Computed values

Sr₂NiReO₆ (I4/m, #87) | r2SCAN+U | E_form: -2.41 eV per atom
KCuTe (P4/nmm, #129) | r2SCAN+rVV10 | E_form: -0.62 eV per atom
HgCdS₂ (P3m1, #156) | r2SCAN+rVV10 | E_form: -0.49 eV per atom
Co3O2(BO3) (P2/m) | r2SCAN+U | E_form: -1.65 eV per atom
KNaSiF₆ (P4/nmm, #129) | r2SCAN meta-GGA | E_form: -3.37 eV per atom
RbFeCl₄ (R3̄m, #166) | r2SCAN+U+rVV10 | E_form: -1.45 eV per atom
CaAu₂Al (P6₃/mmc, #194) | r2SCAN meta-GGA | E_form: -0.70 eV per atom
NpAu₂Ge₂ (I4/mmm, #139) | r2SCAN meta-GGA | E_form: -0.40 eV per atom
AgSnF8 (Cm) | DFT (PBE) | E_form: -1.56 eV per atom
MnTa3O6 (P63/mcm) | DFT (PBE) | E_form: -2.20 eV per atom
Cs₂Si₂S₅ (P4̄3m, #215) | DFT (PBE) | E_form: -1.03 eV per atom
Rb4Au9 (R-3m) | r2SCAN meta-GGA | E_form: -0.26 eV per atom